DFT results

crystal	symmetry	case	theory	result	expt.
AlAsSSe3	P1	+1.6% uniaxial strain along [010]	HISS	theoretical lowest direct band-gap energy E_dir 2.627 eV; strain energy per atom 0.433 meV atom⁻¹; stress along the uniaxial loading direction (positive for tension) 0.328 GPa	-
Mg₄ZnCdO₆ (magnesium zinc cadmium oxide)	C2, monoclinic	-1% uniaxial strain along [010]	HSE12	theoretical lowest direct band-gap energy E_dir 4.476 eV	-
Ag₂CdGeS₄	I4̄2m, tetragonal	-	DFT (r2SCAN)	theoretical lowest direct band-gap energy E_dir 0.933 eV	Ag2CdGeS4 (orthorhombic, Pna2_1, Pna21): band gap 2.32 eV
Cu2SiS2Se	Imm2	-	hybrid DFT (HSE06)	theoretical lowest direct band-gap energy E_dir 1.369 eV	-